compound  case  theory  remark  ΔE_seg for the most stable segregation site, bulk Mo substitutional reference (negative = attractive) [eV]
phosphorus at the Σ9 (114)[1-10] symmetric tilt grain boundary in bcc molybdenum  Γ = 1/0.84 atoms/nm²  r²SCAN  this method missed its lab check  -2.12